Calculated properties

KHBr2 in I4/mcm, #140 was studied in GGA-PBEsol, where its Debye temperature derived from elastic moduli equals 168.5 K.

Within GGA-PBEsol, CrGa in Cmcm is found to have a net spin moment of 0.40 Bohr magnetons per atom.